First-principles data

compound & symmetry & theory & integrated molar absorption coefficient of the strongest IR line [km/mol per formula unit] & summed intensity of all IR-active modes per unit volume [km/mol per Å³] & relative contribution of the strongest band to the total infrared intensity [%] & maximum zone-center phonon frequency without the nonanalytic correction [cm^-1] \\
\hline
VMgSrN$_{3}$ & P2$_{1}$, No. 4 & r²SCAN & 1854 & 92.50 & 23 & 878 \\
RbAs & P212121 & r2SCAN+rVV10 & 19 & 1.60 & 18 & 209 \\
TiBa$_{2}$Ge$_{2}$O$_{8}$ & P4bm, No. 100 & r2SCAN+rVV10 & 2084 & 43.57 & 24 & 902 \\